Simulation summary

formula & symmetry & case & functional & remark & result \\
\hline
Bi2Ge2Te5 & R3m & holes & r²SCAN with spin–orbit coupling & The undoped crystal's own electrons and holes change the coefficient by 10 μV/K or more up to 10¹⁹ per cm³ at 300 K, up to 10²⁰ at 600 K and up to 10²⁰ at 900 K, and the second set's often at heavier doping and lower temperature too. Those values, of which some even have their sign reversed, hang on the overlap, and on giving electrons and holes the same relaxation time. r2SCAN can close a real gap. HSE06 gives these bands no gap & thermopower at 300 K for a doping level of 1e+18 cm⁻³ 46 μV/K; thermopower at 300 K for a doping level of 1e+19 cm⁻³ 54 μV/K; thermopower at 300 K for a doping level of 1e+20 cm⁻³ 39 μV/K; thermopower at 300 K for a doping level of 1e+21 cm⁻³ 8 μV/K \\
Sr5Ga2N4 & Cmce & at 300 K & r2SCAN meta-GGA & - & frequency below which phonons contribute 50% of κ$_L$ in 100 nm grains 54 1/cm; frequency below which phonons contribute 90% of κ$_L$ in 100 nm grains 168 1/cm \\